Crystal; Case; Method; Remark; ⟨ICOHP⟩ of Cl–Zr bonds, added Cl bound to 2 Zr [eV]; Mean Cl-Zr bond order (ICOBI) for added Cl bonded to 2 Zr
initially bare monoclinic ZrO2(-111), after replacing 1.5 O per nm² by 2 Cl each; 1.33 nm² cell; r²SCAN+rVV10; from a provisional projection; -2.70; 0.43